DFT results

crystal, symmetry, system, theory, result
trigonal NbW3S3Se5, "P3m1, trigonal", under 2 GPa pressure, r²SCAN+D3(BJ), electronic density of states near the Fermi level (within about 0.4 eV) 0.213 states/eV per atom
tetragonal Fe9Co2Ni, "P4/mmm, tetragonal", -, HSE06, average volume per atom 12.0 A^3/atom